Calculated properties

the reaction Al(CH3)2* + CuCl* → Al(CH3)2Cl* + Cu* on Al/Cu-terminated η2-CuAl(001) (axes b < c < a) was studied in r2SCAN+rVV10//rev-vdW-DF2 (remark: this method puts whole depositions too far uphill), where its reaction energy relative to isolated adsorbed species, without coadsorbate interactions equals 0.14 eV.

Within HSE06, N on Si's site near the interface of pseudomorphic Si0.75Ge0.25 on Si(001) (z = 0.3 Å into Si0.75Ge0.25, with z = 0 at interface 1, site surrounded by 1 Ge and 3 Si nearest neighbours) (remark: one site in one model) is found to have a net magnetic moment (spin only) in charge state -1 of 0.00 μB, a shortest bond length of the N atom, to Si, charge state -1 of 1.811 Å and an IAO charge of the N atom, charge state -1 of -0.99 e.

Within r2SCAN + Kubo-Greenwood on PBEsol geometries, Ti randomly substituted for Al in NiAl (space group Pm-3m, cubic) (11.8 defects per 100 lattice sites, i.e. 24% of the Al sublattice, static lattice, directionally averaged) is found to have a residual (zero-temperature) resistivity of 70.6 micro-ohm cm and a specific residual resistivity of the defects ρ0/c of 6.0 μΩ cm per % of sites.

Within r2SCAN+rVV10, one Sc atom on free-standing monolayer h-BN with a four-atom hole (one N and its three neighbours) whose 6 rim atoms are replaced by O (where it lands) is found to have a Bader partial charge of scandium of 1.18 e, a Sc magnetic moment (Hirshfeld) of 0.92 μB, a N↑ − N↓ of 1 μB, a nearest-neighbor Sc–O distance of 2.18 Å and a nearest-neighbor Sc–B distance of 2.24 Å.

Within PBEsol on HSE06 geometries, a pair made of a Ge-site vacancy and Si incorporated on the Ge sublattice (V_Ge–Si_Ge) in tetragonal GeO2 (charge -3, spin 1/2, about C1 symmetry, nucleus: O with 1 Si at 1.80 Å and 1 Ge at 1.93 Å, with the most spin) (remark: the sign means little, as η is near 1) is found to have an oxygen-17 quadrupole coupling constant (QCC) of -7.34 MHz.

The reaction Si(SiH3)4(g) → Si(SiH3)3* + SiH3* (dissociative adsorption) at two bonded surface atoms (bare Si and bare Si) on otherwise H-covered Si(110) (1.25 nm² cell) was studied in rev-vdW-DF2//r2SCAN+rVV10 (remark: r2SCAN+rVV10 missed its lab check on barriers), where its energy barrier relative to the adsorbed reactants equals 0.59 eV, its energy of the activated complex with the isolated reactants taken as zero equals -0.15 eV, its reverse activation barrier Ea,r equals 2.07 eV and its effective barrier (largest climb from any state to a later one along the reaction path) equals 0.59 eV.

Within HSE06 on r2SCAN geometries, an O atom (bonded to 3 Ga; 3.25 Å from the defect) at an O vacancy holding one H (charge -1; as H on metal; the missing O was bonded to 3 Ga; nearest metals Ga at 1.4 Å, Ga at 1.9 Å, Ga at 2.0 Å, Ga at 3.2 Å and Ga at 3.5 Å) in amorphous In-Ga oxide (In:Ga = 1:5) (remark: such values missed their lab check; a learned potential made the glass; metals trap two of the electrons, and in HSE06 such forms are almost never as stable as charge +1; the sign means little, as η is near 1) is found to have a ¹⁷O C_Q of -2.62 MHz.

Within LDA on r2SCAN+rVV10 geometries, an MFM capacitor at 0 V (ferroelectric: Pca21 HfO2 (111), both electrodes: Ni (111)) (film: 6 cation layers, single domain, electrodes: FCC Ni strained to film, interfaces: abrupt, polarization reference: cubic fluorite) (remark: not checked against measurements) is found to have an electric field in the film perpendicular to the interfaces (positive in the polarisation direction) of 0.1 MV/cm.

GaAs (F-43m) with Hg on 1.56% of the Ga sites (3.4×10²⁰ cm⁻³) (periodic array of neutral dopants, at the undoped r2SCAN lattice, no spin-orbit coupling) was studied in LAK on r2SCAN geometries (remark: not checked against measurements), where its number of valence-band holes per acceptor equals 1.

Within HSE06-D3(BJ)//r2SCAN+rVV10 with a ωB97M-V cluster correction, the etch step (*O)3Si(OH) + HF(g) + H2O(g) → (*O)2SiF(OH) + *OH + H2O(g) (HF breaking the Si-O back bond, with H2O as the proton's relay) on amorphous SiO2 with a free OH density of 1.4 nm⁻² (initial d(Si-O) = 1.62, 1.63, 1.65, 1.66 Å at the reacting Si, 1.66 Å bond broken, cell area 1.45 nm²) (remark: r2SCAN+rVV10 missed its lab check on barriers; one patch of a glass that a learned potential made; one site of one small amorphous model; the surface is metastable, as it has a lower form) is found to have an activation barrier relative to the adsorbed reactants of 0.67 eV.

Within optB88-vdW//rev-vdW-DF2, the conversion of adsorbed cod and O into adsorbed cyclo[CH2CH2CHCHCH2CHCHCH] and OH on Ir(100) (cod: 1,5-cyclooctadiene) (remark: not checked against measurements) is found to have a reaction energy relative to isolated adsorbed species, without coadsorbate interactions of -0.68 eV.

Within r2SCAN+rVV10, a P4mm PbTiO3(001) ferroelectric capacitor with RuO2-terminated SrRuO3(001) top and bottom electrodes in short circuit (17 cation planes thick, ending in PbO, cubic perovskite SrRuO3 strained to fit the film, abrupt single-domain model, with La in place of all the outermost cations at its top interface, polarized away from the top interface, reached by spontaneous reversal from the opposite polarity, planes counted from the interface that the polarization points away from) (remark: not checked against measurements) is found to have an average cation Bader charge in cation layer 7 of 1.43 e, an average cation Bader charge in cation layer 8 of 2.30 e, an average cation Bader charge in cation layer 9 of 1.43 e, an average cation Bader charge in cation layer 10 of 2.30 e, an average cation Bader charge in cation layer 11 of 1.43 e and an average cation Bader charge in cation layer 12 of 2.30 e.

Cd substituting for B at the As core of a 90° Shockley partial in BAs (space group F-43m, cubic) (Burgers vector 1/6⟨112⟩, line along ⟨110⟩, glide plane (111), core structure: glide set, with the double-period reconstruction, one defect per 13.5 Å of line) was studied in r2SCAN (remark: this method missed its lab check in Si; the clean dislocation would itself be charged; includes the potential of a charged line, which depends on the cell), where its binding energy to the dislocation in charge state -1 (positive = attractive) equals 2.44 eV.

The reaction N-H* + Nb(OEt)5 → N-Nb(OEt)4* + EtOH (first ligand exchange) on β-Si3N4(0001) with respective NH2 and NH surface densities of 6.0 and 6.0 nm⁻² (cell area 1.50 nm²) was studied in HSE06-D3(BJ)//r2SCAN+rVV10, where its calculated electronic gap of the thin slab model with its surface states prior to the reaction step equals 4.14 eV, its slab HOMO energy vs. vacuum before reaction equals -4.87 eV, its E_LUMO of the slab vs. vacuum (before the step) equals -0.73 eV, its calculated E_gap (thin slab, incl. surface states, TS) equals 3.30 eV, its calculated energy gap of the reacted thin slab including surface states once any gaseous product has left equals 3.74 eV and its highest occupied level of the slab relative to the vacuum level after the reaction and removal of any gaseous product equals -4.93 eV.

the SiH3Cl* → SiH2Cl* + H* step on Si-terminated NbSi2(10-12) at a N(CH3)2 precoverage of 3.9 nm⁻² (supercell area of 1.53 nm²) was studied in rev-vdW-DF2 (remark: this method missed its lab check on clean surfaces' barriers; the layer rearranges into a higher form than its reference, and a lower one may exist; any barrier to entering the layer is left out), where its apparent activation energy relative to the gas-phase reactant equals -0.19 eV.

Rh(acac)(CO)2* → Rh(acac)(CO)* + CO* on Rh(211) with 4.5 Si per nm² preadsorbed (1.78 nm² cell, acac: acetylacetonate) was studied in RPBE//rev-vdW-DF2 (remark: it binds differently on the clean surface), where its transition-state destabilisation relative to the clean surface, both energies referenced to the gas (positive = less stable) equals 1.72 eV.

Within LDA + Kubo-Greenwood on PBEsol geometries, amorphous Ti45Al30O25 (melt-quenched, atoms at rest) (remark: the same calculation in r2SCAN missed its lab check on glasses; a learned potential made the glass) is found to have a ρ(T → 0) of 230 micro-ohm cm.

A Zn atom (bonded to 4 O; 3.52 Å from the defect) at an O vacancy holding two H (charge 0; as two H on metals; the missing O was bonded to 1 In, 1 Ga and 2 Zn; nearest metals In at 2.1 Å, Zn at 2.1 Å, Zn at 2.1 Å, Ga at 2.5 Å and Zn at 3.4 Å) in amorphous In-Ga-Zn-O (In:Ga:Zn = 1:1:2) was studied in r2SCAN (remark: not checked against measurements; a learned potential made the glass; with the core hole its sign may differ), where its ΔEB(Zn 1s, initial state) with respect to the pristine-film Zn average equals -0.04 eV and its initial-state Zn 1s core-level shift (CLS) from the same atom's binding energy in the pristine structure equals 0.17 eV.

the reaction WCl5(g) + 5/2 chd(g) → W(s) + 5/2 C6H6(g) + 5 HCl(g) (chd: 1,3-cyclohexadiene) was studied in CCSD(T) with measured sublimation enthalpies, where its ΔHr at 298 K equals -0.68 eV.

An O atom (bonded to 1 In and 3 Zn at 1.95 to 2.13 Å) in amorphous In-Ga-Zn-O (In:Ga:Zn = 1:1:4) (quenched, defect-free, sample ID 6) was studied in LAK on r2SCAN geometries (remark: such values missed their lab check; a learned potential made the glass), where its ¹⁷O C_Q equals -3.29 MHz.

Within r2SCAN, Ir interstitial migration in ZrC (space group Fm-3m, cubic) (remark: not checked against measurements) is found to have an activation energy for migration in three dimensions of 1.63 eV, a highest saddle-point energy along the Ir diffusion path relative to bulk Ir of 8.60 eV, a ΔE (true interstitial − most stable form, on a host atom's site) of 0.73 eV and a migration barrier for purely interstitial diffusion, without occupying a host lattice site of 0.90 eV.

Within ωB97M-V//r2SCAN+rVV10, the reaction O-H* + ZrCp(NMe2)3 → O-Zr(C5H5)(NMe2)2* + HNMe2 (first ligand exchange) on mixed OH- and H-terminated Ge(100)-(2×1), one of each on every dimer, OH all on one side of the dimer row (1.28 nm² supercell) (remark: r2SCAN+rVV10 missed its lab check on barriers; no saddle was found; the barrier from the intact adsorbed state is unknown) is found to have an energetic span δE, max(Ej − Ei) with state j after state i, desorption included of 0.86 eV.

Within HSE06, oxygen interstitial near the heterointerface of an amorphous ZrO2 film on amorphous Al2O3 (4.9 Å deep in the a-Al2O3 layer measured from interface 1, with bonds to 2 Al and 1 O when charged +2, and to 4 Al when charged -2) (remark: one site in one model) is found to have a net magnetic moment (spin only) in charge state 0 of 0.00 μB, an O–O bond length, the shortest bond of the O atom, in charge state 0 of 1.454 Å and an IAO charge of the O atom, charge state 0 of -0.45 e.

The etch step *RuI + *I → RuI2(g) (the Ru is an adatom, and takes I from the terrace) on Ru(0001) with a terrace I density of 4.0 per nm² (1.01 nm² supercell) was studied in r2SCAN+rVV10, where its zero-point-energy contribution to the activation barrier equals -0.01 eV.